DFT results

When one impact of a neutral 25 eV He atom on fluorinated m-HfO₂(1̄11) slab with F coverage of 18.3 nm⁻² (incident along the normal, on a line that passes 1.14 Å from F 1.0 Å above the top and 1.30 Å from Hf 0.5 Å below the top, slab at 0 K, depths below the host's highest atom, negative above it) is calculated with r²SCAN molecular dynamics (remark: the total energy wasn't well conserved; one trajectory, not a mean), the kinetic energy of the projectile at t = 0.4 fs is 24.99 eV, the kinetic energy of the projectile at t = 2.2 fs is 24.93 eV, the kinetic energy of the projectile at t = 4.1 fs is 24.22 eV, the kinetic energy of the projectile at t = 6.1 fs is 21.37 eV, the kinetic energy of the projectile at t = 8.1 fs is 20.45 eV and the kinetic energy of the projectile at t = 10.2 fs is 20.90 eV.
When one impact of a neutral 25 eV Ar atom on partially F-substituted H–Si(111), one H per top Si atom before 7.8 H→F exchanges per nm² (incident along the normal, aimed at a point 0.1 Å from the highest Si atom, on a line that passes 0.10 Å from F 1.6 Å above the top and 0.10 Å from Si at the top, slab at 0 K, depths below the host's highest atom, negative above it) is calculated with r²SCAN molecular dynamics (remark: one trajectory, not a mean), the kinetic energy of the projectile at t = 91.9 fs is 0.48 eV, the kinetic energy of the projectile at t = 132.7 fs is 0.42 eV, the kinetic energy of the projectile at t = 174.7 fs is 0.38 eV, the kinetic energy of the projectile at t = 216.7 fs is 0.42 eV, the kinetic energy of the projectile at t = 258.7 fs is 0.45 eV and the kinetic energy of the projectile at t = 300.7 fs is 0.45 eV.